Calculated properties

With mBEEF, we obtain for monoclinic SrCaMg4O6 (C2/m, No. 12) a volume of 12 Å³ per atom.